We ran rev-vdW-DF2 on trigonal Ag2AuAl (space group No. 156) (under 2.5 GPa pressure) (remark: doubtful) and found that its mean Fermi velocity is 11.06 10⁵ m/s.

When trigonal SiAl2 (space group No. 164) (at the lattice parameters of GaAl2) is calculated with SCAN (remark: doubtful), the mean Fermi velocity is 13.11 10⁵ m/s.

We ran vdW-DF-cx on cubic FeIr3 (space group No. 221) (remark: not the ground state; doubtful) and found that its mean Fermi velocity is 2.871 10⁵ m/s.

We ran SCAN on ZrTiN2 (space group P-6m2) (started as P3m1) (remark: doubtful) and found that its mean Fermi velocity is 4.178 10⁵ m/s.

In the lab, unstrained MnTe (NiAs type, P63/mmc) shows an ordered moment of 5 μB (for Mn). When α-manganese telluride (space group No. 194) (uniaxial [1-100] strain of -1%) is calculated with DFT (PBE), the mean Fermi velocity is 2.945 10⁵ m/s, the largest spin moment on one atom is 3.850 μB, the energy relative to the unstrained cell is 0.505 meV/atom and the uniaxial stress, positive in tension is -0.571 GPa.

We ran r2SCAN meta-GGA on Cu3Au-type PtCu3 (remark: doubtful) and found that its mean Fermi velocity is 6.477 10⁵ m/s.

When CdMnO2 (space group R-3m) is calculated with DFT (PBEsol), the mean Fermi velocity is 2.387 10⁵ m/s and the largest spin moment on one atom is 4.336 μB.

We ran rSCAN on simple cubic bismuth (remark: doubtful) and found that its mean Fermi velocity is 17.56 10⁵ m/s.